Computed values

Crystal, Symmetry, System, Method, Remark, Result
InGa3As4, Pm, "neutral As-on-In antisite, 32-atom cell, from the pure elements", DFT-PBEsol, -, formation enthalpy 1.5 eV
(010)-oriented InSbTe4 surface, C2/m, film 6.5 angstroms in thickness, hybrid DFT (HSE06), doubtful: this k-mesh is coarse for a metal, IP 5.2 eV
(100)-oriented Sn2Nb surface, I4/mmm, film 5.4 angstroms in thickness, r2SCAN+SOC, -, DOS near E_F (about ±0.2 eV) 0.649 states/eV per atom
(100)-oriented Hf2CN surface, P4/nmm, film 4.8 angstroms in thickness, HSE03+SOC, -, DOS near E_F (about ±0.2 eV) 0.395 states/eV per atom
NiSrSi, P4/nmm, "Ni_{i}^0, supercell size: 24 atoms", DFT (r2SCAN), -, largest displacement magnitude among host-lattice atoms 0.049 angstrom
(101)-oriented Ru3NbGe2 surface, P4/mmm, film 5.7 angstroms in thickness, DFT-PBEsol, -, surface energy 2.2 J m-2
ZnIrSrO5, C2/c, "Cd_{Zn}, 1 out of 4", DFT (r2SCAN), -, lattice constant a 6.623 angstrom; lattice parameter b 9.496 angstrom; c lattice constant 7.307 angstrom; mean distance between the dopant and its 4 nearest neighbours 2.102 angstrom; lattice volume change on a per-atom basis 1.585 %
LaPt4Pd, P-6m2, -, r2SCAN+SOC, -, DOS near E_F (about ±0.4 eV) 0.641 states/eV per atom